DFT results

* a-In-Zn-O (cation ratio In:Zn = 1:2), In atom (bonded to 5 O and 1 H; to 5 O without the defect; 1.82 Å from the defect) at interstitial H (charge -1; as H on metal; nearest metals Zn at 1.6 Å, In at 1.8 Å, Zn at 2.4 Å, Zn at 2.9 Å and Zn at 3.1 Å): DFT-r2SCAN (remark: such values missed their lab check, which had only other elements; a learned potential made the glass; usually not the lowest form at this charge) quadrupole coupling constant C_Q of ¹¹⁵In -278 MHz, electric field gradient asymmetry parameter 0.80
* a-In-Zn-O (cation ratio In:Zn = 2:1), In atom (bonded to 4 O; 3.80 Å from the defect) at an O vacancy (charge 0; the missing O was bonded to 3 In; nearest metals In at 1.6 Å, In at 2.0 Å, In at 2.1 Å, Zn at 3.6 Å and Zn at 3.6 Å): DFT-r2SCAN (remark: such values missed their lab check, which had only other elements; a learned potential made the glass) quadrupole coupling constant C_Q of ¹¹⁵In 184 MHz, electric field gradient asymmetry parameter 0.73
* amorphous In2O3 (a-In2O3), In atom (bonded to 5 O; to 6 O without the defect; 2.66 Å from the defect) at an O vacancy (charge 0; the missing O was bonded to 4 In; nearest metals In at 1.7 Å, In at 2.0 Å, In at 2.3 Å, In at 2.7 Å and In at 3.4 Å): HSE06 on r2SCAN geometries (remark: such values missed their lab check, which had only other elements; a learned potential made the glass) quadrupole coupling constant C_Q of ¹¹⁵In 153 MHz
* a-InGaZnO (In:Ga:Zn = 2:1:3), In atom (with a share of the trapped electrons; neighbours O at 2.09, 2.12, 2.27 and 2.54 Å; nearest metal Zn at 2.54 Å; 5.04 Å from the defect) at interstitial H (charge -1; as a hydroxyl; nearest metals Zn at 2.3 Å, Zn at 2.4 Å, Zn at 2.5 Å, Zn at 2.6 Å and In at 2.8 Å): LAK on r2SCAN geometries (remark: such values missed their lab check, which had only other elements; a learned potential made the glass; metals trap two of the electrons, and in HSE06 such forms are almost never as stable as charge +1; includes a lasting rearrangement of the glass) quadrupole coupling constant C_Q of ¹¹⁵In -479 MHz, electric field gradient asymmetry parameter 0.25
* a-InGaZnO (In:Ga:Zn = 3:1:1), In atom (bonded to 5 O at 2.03 to 2.27 Å), melt-quench model no. 5, without defects: r2SCAN with semicore states (remark: such values missed their lab check, which had only other elements; a learned potential made the glass) quadrupole coupling constant C_Q of ¹¹⁵In -238 MHz
* a-In-Ga-O (cation ratio In:Ga = 1:1), In atom (neighbours O at 2.08, 2.16, 2.17, 2.17, 2.32 and 2.32 Å; nearest metal Ga at 3.02 Å; 3.78 Å from the defect) at interstitial H (charge +1; as a hydroxyl; nearest metals In at 2.4 Å, Ga at 2.4 Å, Ga at 2.5 Å, In at 2.6 Å and In at 3.8 Å): DFT-r2SCAN (remark: such values missed their lab check, which had only other elements; a learned potential made the glass) quadrupole coupling constant C_Q of ¹¹⁵In -173 MHz, electric field gradient asymmetry parameter 0.32
* amorphous In-Ga oxide (In:Ga = 3:1), In atom (neighbours O at 2.00, 2.04, 2.10 and 2.14 Å; nearest metal Ga at 3.25 Å; 2.12 Å from the defect) at an O vacancy (charge +2; the missing O was bonded to 3 In and 1 Ga; nearest metals In at 2.1 Å, In at 2.2 Å, In at 2.6 Å, Ga at 2.6 Å and In at 3.6 Å): DFT-r2SCAN (remark: such values missed their lab check, which had only other elements; a learned potential made the glass) quadrupole coupling constant C_Q of ¹¹⁵In -311 MHz, electric field gradient asymmetry parameter 0.49
* a-InGaZnO (In:Ga:Zn = 1:2:1), In atom (bonded to 5 O; to 6 O without the defect; 2.63 Å from the defect) at an O vacancy (charge +2; the missing O was bonded to 1 In, 1 Ga and 2 Zn; nearest metals Ga at 2.5 Å, In at 2.6 Å, Zn at 2.6 Å, Zn at 3.4 Å and Ga at 3.5 Å): HSE06 on r2SCAN geometries (remark: such values missed their lab check, which had only other elements; a learned potential made the glass) quadrupole coupling constant C_Q of ¹¹⁵In 183 MHz
* amorphous InGaZnO4 (a-InGaZnO4), In atom (bonded to 6 O; 3.39 Å from the defect) at interstitial H (charge +1; as a hydroxyl; nearest metals Ga at 2.3 Å, In at 2.5 Å, Zn at 2.5 Å, In at 2.8 Å and In at 3.4 Å): HSE06 on r2SCAN geometries (remark: such values missed their lab check, which had only other elements; a learned potential made the glass; includes a lasting rearrangement of the glass) quadrupole coupling constant C_Q of ¹¹⁵In -249 MHz
* a-In-Zn-O (cation ratio In:Zn = 1:5), In atom (bonded to 6 O; 2.74 Å from the defect) at interstitial H (charge +1; as a hydroxyl; nearest metals Zn at 2.3 Å, Zn at 2.4 Å, In at 2.5 Å, In at 2.7 Å and Zn at 2.9 Å): HSE06 on r2SCAN geometries (remark: such values missed their lab check, which had only other elements; a learned potential made the glass) quadrupole coupling constant C_Q of ¹¹⁵In -251 MHz
* a-In-Zn-O (cation ratio In:Zn = 5:1), In atom (bonded to 6 O at 2.08 to 2.33 Å), melt-quench model no. 6, without defects: r2SCAN with semicore states (remark: such values missed their lab check, which had only other elements; a learned potential made the glass) quadrupole coupling constant C_Q of ¹¹⁵In -204 MHz
* a-InGaZnO (In:Ga:Zn = 4:1:1), In atom (bonded to 5 O; 2.58 Å from the defect) at interstitial H (charge -1; as a hydroxyl; nearest metals In at 2.4 Å, Ga at 2.5 Å, In at 2.5 Å, In at 2.6 Å and Zn at 2.7 Å): LAK on r2SCAN geometries (remark: such values missed their lab check, which had only other elements; a learned potential made the glass; it may ionize in a larger cell; metals trap two of the electrons, and in HSE06 such forms are almost never as stable as charge +1; includes a lasting rearrangement of the glass) quadrupole coupling constant C_Q of ¹¹⁵In -184 MHz